Calculated properties

inward migration of S at the C54-TiSi2(111) surface with Si termination, axes a < b < c, 1.5 S atoms/nm², from its most stable site on the surface to that up to 2.15 Å deep
functional: RPBE + harmonic transition-state theory on rescaled rev-vdW-DF2 geometries and vibrations
remark: not checked against measurements; the clean surface is partly reconstructed; the saddle leads to a state with a displaced host atom
log₁₀ rate constant (s⁻¹) at 200 °C: -25.6
log₁₀ rate constant (s⁻¹) at 300 °C: -18.9
log₁₀ rate constant (s⁻¹) at 400 °C: -14.3